Computed values

HSE06-D3(BJ)//r2SCAN+rVV10 gives the reaction O-H* + ZrI4 → O-ZrI3* + HI (first ligand exchange) on hydroxylated monoclinic HfO2(-111), with 2.3 terminal OH and 2.3 bridging OH per nm² (1.31 nm² cell) (remark: not checked against measurements) a reaction energy (from the separated reactants to the separated products, at the best site found) of -2.46 eV.
PBEsol ΔSCF on HSE06 geometries predicts that a Ga atom (bonded to 1 O at 1.83 Å and 2 As at 2.45 to 2.47 Å; 3.2 Å from the defect's centre; 0.6 Å into the In0.5Ga0.5As from the interface) at an O vacancy (charge +2; 0.8 Å into the amorphous Al2O3 from the interface) in a stack of Al2O3-covered, cation-terminated In0.5Ga0.5As(001) (remark: atoms' shifts narrowly missed their lab check; one small model of the interface; the alloy is an ordered stand-in; atoms move off their sites) has a core-level Ga 2p binding-energy shift (relative to the mean line inside the In0.5Ga0.5As without the defect) of 0.89 eV, an initial-state part of the Ga 2p shift (relative to the mean line inside the In0.5Ga0.5As without the defect) of 0.69 eV and a final-state (screening) part of the Ga 2p shift (relative to the mean line inside the In0.5Ga0.5As without the defect) of 0.20 eV.
r2SCAN+rVV10 predicts that monoclinic (P21/c) HfO2 with Be on 3.12% of the cation sites and compensating vacancies on 1.56% of the O sites (clamped to the polar phase's (001) plane at 0% biaxial strain, in its own lowest orientation, one quasi-random Hf31BeO63 cell) (remark: not checked against measurements) has an energy relative to the polar Pca21 film of -44.8 meV per formula unit.
r²SCAN predicts that C on Ge's site next to Ga on Ge's site in diamond-cubic Ge (space group Fd-3m) (at the measured lattice, charge -1, atom: Ge with 1 C at 2.07 Å and 3 Ge at 2.49 to 2.51 Å, 2.1 Å from the defect) has a Bader charge of Ge (ground state) of 0.35 e and a change in the Bader charge of Ge (from the perfect crystal) of 0.35 e.
PBEsol on rescaled r2SCAN geometries predicts that N trapped at a vacancy of Si in NiSi2 (space group Fm-3m) (N next to 3 Si and 1 Ni, including the vacancy's formation, N taken from N2 gas, removed Si referred to the pure element) (remark: not checked against measurements) has a solution energy (without zero-point energy) of 1.96 eV and a solution energy (with zero-point energy from r2SCAN) of 1.99 eV.
HSE gives a complex of a Li-for-Ga substitution and a Si-for-Ga substitution (Li_Ga–Si_Ga) in alpha-gallium(III) nitride (charge 0, spin 1/2, about Cs symmetry, nucleus: Li with 3 N at 1.95 to 2.02 Å, part of the defect, 2.47 Å from the atom with the most spin) an isotropic ⁷Li hyperfine coupling a of -5.92 MHz, an axial ⁷Li hyperfine coupling b (A∥ = a + 2b) of 2.43 MHz, a quadrupole coupling eQVzz/h of ⁷Li of -0.38 MHz, a field-gradient asymmetry η of 0.30, a net spin on the atom (in its Voronoi cell) of 0.020 electrons and a net s spin on the atom (in its PAW sphere) of -0.001 electrons.
r²SCAN predicts that a V_N–2H complex near the interface of Si3N4 on the polar GaN faces (1.5 Å into the amorphous Si3N4 from interface 1, the Ga face, (0001), of GaN against Si3N4) (remark: one site in one model; the defect moves or rebonds away from this site; its rebonding leaves an atom further out short of a bond; not checked against measurements) has a binding energy (positive if bound) relative to 2 free H atoms (charge 0 before and after) of 5.12 eV.
r2SCAN with semicore states gives an O atom (bonded to 1 In and 2 Ga at 1.80 to 2.20 Å) in amorphous 2:1:1 indium-gallium-zinc oxide (defect-free, quenched sample 8) (remark: such values missed their lab check; a learned potential made the glass; the sign means little, as η is near 1) a quadrupole coupling C_Q of ¹⁷O of 4.78 MHz.
rev-vdW-DF2 on r2SCAN+rVV10 geometries predicts that one yttrium atom on an unsupported 1T-phase TiS2 monolayer with one sulfur vacancy on the upper side (remark: not checked against measurements) has a barrier to pass through the sheet from where it lands (from above) of 1.66 eV and a barrier to pass through the sheet from where it lands (from below) of 1.82 eV.
PBEsol (partly with r2SCAN force constants) + T-matrix and Boltzmann transport predicts that a Br-for-O substitution (Br_O) in wurtzite zinc(II) oxide (charge +1, no free-carrier scattering, 1e20 defects/cm³, averaged over directions) (remark: the same calculation in r2SCAN missed its lab check on dopants that give free carriers; the defect's scattering is probably a little low) has a reduction of the lattice thermal conductivity at 300 K of 37 % and an added thermal resistivity at 300 K of 13 m K/kW.
r2SCAN ΔSCF on r2SCAN+rVV10 geometries predicts that a C atom (in C5MoO5; bonded to O and Mo; one of 5 alike) of reacted Mo(CO)6 (split into C5MoO5 (on Ge and Si) and CO (on Si)) on Si0.5Ge0.5(100)-p(2×2) (clean, asymmetric-dimer model) (coverage 0.82 per nm²) (remark: not checked against measurements; one random arrangement of the alloy; other products may be lower; less sure, as electrons probably drifted into a level that the hole pulls down) has a core-level C 1s binding-energy shift (relative to C bonded to O and Mo in gaseous hexacarbonylmolybdenum) of -1.84 eV and a final-state (screening) part of the C 1s shift (relative to C bonded to O and Mo in gaseous hexacarbonylmolybdenum) of -1.91 eV.
G0W0@ωB97X-D3(BJ)//ωB97X-D3(BJ) gives gaseous ZnEt(iPr) (name: ethyl(isopropyl)zinc) (remark: not checked against measurements) a binding energy of occupied level 8 (counted from the highest, with levels of like energy grouped) of 14.2 eV, a binding energy of occupied level 9 (counted from the highest, with levels of like energy grouped) of 14.7 eV, a binding energy of occupied level 10 (counted from the highest, with levels of like energy grouped) of 15.0 eV, a binding energy of occupied level 11 (counted from the highest, with levels of like energy grouped) of 16.3 eV, a binding energy of occupied level 12 (counted from the highest, with levels of like energy grouped) of 16.5 eV and a binding energy of occupied level 13 (counted from the highest, with levels of like energy grouped) of 18.8 eV.
PBEsol on HSE06 geometries predicts that Mg on Al's site next to Y on Al's site in alpha-Al2O3 (space group R-3c) (charge +1, spin 1, about C1 symmetry, nucleus: Al with 6 O at 1.83 to 2.01 Å, 1.88 Å from the atom with the most spin) has a quadrupole coupling eQVzz/h of ²⁷Al of -2.64 MHz and a net spin on the atom (in its Voronoi cell) of -0.005 electrons.
HSE06-D3(BJ)//r2SCAN+rVV10 predicts that the reaction Zr* + 4 F* + 4 HCl(g) → Zr vacancy + ZrCl4(g) + 4 HF(g) at a top Zr atom (originally bonded to 6 F; already out on the surface, 6.4 Å from its lattice site) on fluorinated m-ZrO2(-111) with 18.0 F/nm² (in a rebuilt form of the surface, 1.33 nm² cell) (remark: r2SCAN+rVV10 missed its lab check on which materials etch; the surface has many rebuilt forms, and lower ones may exist; the surface is metastable, as it has a lower form) has an overall reaction energy per atom removed of 3.02 eV.
r2SCAN+rVV10 gives Zn/Si co-substituted wurtzite AlN with cation-site fractions of 16.7% Zn and 16.7% Si ((0001) film at -1% biaxial strain, one quasi-random Al32Zn8Si8N48 cell, uniform polarization reversal through the layered hexagonal structure) (remark: this method missed its lab check; real films switch at far lower fields) an intrinsic coercive field from the path's steepest slope (forward) of 47.8 MV/cm and an intrinsic coercive field from the path's steepest slope (backward) of 48.7 MV/cm.
transition-state theory on rev-vdW-DF2//r2SCAN+rVV10 gives the reaction O-H* + O-GeH3* → (O)2GeH2* + H2 (later ligand exchange; following O-H* + Ge2H6 → O-GeH3* + GeH4; the grafted Ge is bonded to one O of the surface; GeH3 = germyl) on amorphous SiO2 surface with an OH density of 4.1 nm⁻² (1.45 nm² cell) (remark: r2SCAN+rVV10 missed its lab check on barriers; may be largely strain; one patch of a glass that a learned potential made) a log10 of the rate constant of crossing the barrier in s⁻¹ (100 °C) of -13.1, a log10 of the rate constant of crossing the barrier in s⁻¹ (200 °C) of -7.9, a log10 of the rate constant of crossing the barrier in s⁻¹ (300 °C) of -4.5 and a log10 of the rate constant of crossing the barrier in s⁻¹ (400 °C) of -2.1.
RPBE//rev-vdW-DF2 gives the splitting of surface-bound CH3OH into surface-bound CH2OH and H on the rhodium (111) surface already carrying 1.9 cyclopentadienyl ligands per square nanometer (1.57 nm² cell) (remark: any barrier to entering the layer is left out) an energy of the transition state relative to the gas-phase reactant of 0.98 eV.
harmonic transition-state theory on r2SCAN+rVV10//rev-vdW-DF2 gives the reaction SiH2Cl2* → SiH2Cl* + Cl* on Si-terminated PtSi(011) (axes b < a < c) precovered with 6.3 Cl per nm² (1.58 nm² cell) (remark: the same calculation in rev-vdW-DF2 missed its lab check on clean surfaces' barriers; the surface itself rearranges; the barrier may be too high, as the path starts above the reactants' lowest state; the layer rearranges into a higher form than its reference, and a lower one may exist) a log10 of the forward rate constant in s⁻¹ (200 °C) of -13.1, a log10 of the forward rate constant in s⁻¹ (300 °C) of -8.8 and a log10 of the forward rate constant in s⁻¹ (400 °C) of -5.8.
r2SCAN ΔSCF on r2SCAN+rVV10 geometries gives a C atom (bonded to H and 2 C; one of 5 alike) of intact adsorbed aniline on bare zinc-blende ZnS(110) (coverage 0.82 per nm²) (remark: not checked against measurements) a core-level C 1s binding-energy shift (relative to C bonded to H and 2 C in gaseous aniline, a mean over 5 such atoms) of 0.23 eV, an initial-state part of the C 1s shift (relative to C bonded to H and 2 C in gaseous aniline, a mean over 5 such atoms) of 1.44 eV and a final-state (screening) part of the C 1s shift (relative to C bonded to H and 2 C in gaseous aniline, a mean over 5 such atoms) of -1.21 eV.
r2SCAN+rVV10 gives As_S-doped HfS2 (P-3m1) at 1.04% site fraction, 3.1×10²⁰ As/cm³ (bulk layered crystal, periodic array of neutral dopants, at the undoped r2SCAN+rVV10 lattice) (remark: not checked against measurements) a mean linear lattice strain if the cell were freed of -0.007 %, a lattice strain along c if the cell were freed of -0.197 %, a lattice strain perpendicular to c if the cell were freed of 0.088 %, a linear lattice strain per dopant density of -0.22 Å³ and a calculated change in the band gap from the dopants' lattice strain alone of -0.003 eV.
r²SCAN predicts that a complex of a Sn-for-In substitution and the In vacancy (Sn_In–V_In) in bixbyite indium(III) oxide (space group Ia-3) (on the In site with 6 O neighbours at a mean 2.18 Å and the In site with 6 O neighbours at a mean 2.19 Å, net spin 1 μB at charge +1 and 0 μB at charge 0) (remark: one charge is never the lowest (negative U); a lower electronic state was found; such barriers missed their lab check, and real ones can be far lower) has a classical capture barrier from the configuration-coordinate curves (electron capture at charge +1) of 0.10 eV and a Marcus capture barrier (electron capture at charge +1) of 0.06 eV.
rev-vdW-DF2 on r2SCAN+rVV10 geometries gives the reaction Si-C + CH3OH → Si-OCH3 + H-C of one molecule with one Si-C bond in a-SiC:H (42 at.% H, Si40C44H60) (at one 1.86 Å bond picked as typical, with the attacked Si bonded to 1 H and 3 C, and the leaving C to 4 Si at angles of 95°, 104° and 109° to the bond) (remark: barely checked against measurements; the glass is a bond-switching model; probably about 0.2 eV too low, to judge by coupled cluster on molecules) a transition-state energy (relative to the free gas and the empty glass) of 2.83 eV and an activation barrier (from the molecule's lowest state beside the bond) of 2.22 eV.
r2SCAN+rVV10 gives Mo substituting for Si at the coincidence interface of Si-terminated CoSi2(111) with two sheets of graphene (most stable site, one solute atom per 1.10 nm², matched at 3:7 surface cells, rotated by 10.9°, graphene strained by 0.1% and 0.1%) (remark: an idealized interface, with no sites tried inside the graphene) a shortest Mo-Co distance from the solute of 2.31 Å, a shortest Mo-Si distance from the solute of 2.67 Å, a Bader charge of the Mo solute of 0.81 e and a Voronoi volume of the Mo solute of 13.9 Å³.
GGA-PBEsol predicts that polar orthorhombic (Pca21) Hf0.5Zr0.5O2 with Er on 6.25% of the cation sites and compensating vacancies on 1.56% of the O sites ((111) film at 0% biaxial strain, one quasi-random Hf15Zr15Er2O63 cell, uniform polarization reversal through the tetragonal structure) (remark: not checked against measurements) has a switching barrier of 45.9 meV per formula unit, an energy of the reversed state relative to the start, with the dopants left in place of 13.4 meV per formula unit and a spontaneous polarization (half the charge switched along c) of 49.7 μC/cm².
r²SCAN gives an O atom (bonded to 2 Ga and 2 Zn; 2.65 Å from the defect) at interstitial H (charge -1; as H on metal; nearest metals Zn at 1.6 Å, Zn at 1.7 Å, Zn at 2.3 Å, Zn at 2.5 Å and Ga at 2.9 Å) in a-Ga-Zn-O (cation ratio Ga:Zn = 1:2) (remark: such values missed their lab check; a learned potential made the glass; usually not the lowest form at this charge; the sign means little, as η is near 1) a quadrupole coupling C_Q of ¹⁷O of 3.73 MHz and a field-gradient asymmetry η of 0.95.
ωB97M-V//ωB97X-D3(BJ) predicts that the gas-phase dissociative ionization e⁻ + PdH(hfac) → Pd(hfac)⁺ + H + 2 e⁻ (hfac: hexafluoroacetylacetonato) (remark: not checked against measurements) has a thermochemical threshold energy at 0 K of 10.97 eV.
r2SCAN+rVV10 predicts that Sr,Ta co-doped antipolar orthorhombic Pbca Hf0.5Zr0.5O2 with 3.12% Sr and 6.25% Ta on the cation sites (stress-free, one quasi-random Zr15Hf14Ta2SrO64 cell) has a mean Bader charge of Ta of 3.04 e, a mean Bader charge of Hf of 2.73 e, a mean Bader charge of Zr of 2.69 e, a mean Bader charge of Sr of 1.59 e and a mean Bader charge of O of -1.35 e.
r2SCAN+rVV10 gives the reaction Hf-O + H2S → Hf-SH + H-O of one molecule with one Hf-O bond in amorphous HfSiO4 (at one 2.06 Å bond picked as typical, with the attacked Hf bonded to 6 O, and the leaving O to 3 Hf at angles of 111° and 115° to the bond, with the molecule beside it, before it reacts) (remark: a learned potential made the glass; other bonds change too) a Bader charge of the attacked Hf of 2.66 e, a Bader charge of the leaving O of -1.27 e, a Bader charge of the molecule's S of -0.10 e and a Bader charge of the transferred H of 0.13 e.
r2SCAN+rVV10//rev-vdW-DF2 gives CH2NCH adsorbed on Si-terminated IrSi(011) (b < a < c) precovered with 7.6 Si nm⁻² (1.57 nm² cell) (remark: the same calculation in rev-vdW-DF2 missed its lab check on clean surfaces) a formation energy (against CH4(g), NH3(g) and H2(g)) of 1.63 eV and a change in adsorption energy from the clean surface (positive if weaker) of -1.16 eV.
HSE gives a nitrogen dangling bond with three Ga neighbours plus an added F atom, near the interface of Si3N4 grown on the polar faces of Al0.25Ga0.75N (1.0 Å into the Al0.25Ga0.75N from interface 2, the N face, (000-1), of Al0.25Ga0.75N against Si3N4) (remark: one site in one model) a net spin moment (charge state 0) of 0.00 μB, a length of the F atom's shortest bond, to N (charge state 0) of 1.448 Å and an intrinsic atomic orbital (IAO) charge of the F atom (charge state 0) of -0.21 e.
PBEsol on r2SCAN geometries predicts that vacancy-mediated migration of Ir in platinum dialuminide (PtAl2) (space group Fm-3m) (on Al's site, paired with a vacancy of Al) (remark: the same calculation in r2SCAN missed its lab check) has an activation energy of diffusion at a fixed vacancy concentration of 1.19 eV.
GGA-PBEsol gives the band of the symmetric Ge-H stretch of GeH2 bonded to two Ge (one mode per cell) at the reacting site after the step Ge2H6(g) → Ge2H5* + H* (at the two atoms of one dimer (bare Ge and bare Ge)) on otherwise H-covered Si(001)-2×1 (2.4 nm² cell) (remark: the product may have lower forms) a harmonic wavenumber of 2045 cm-1.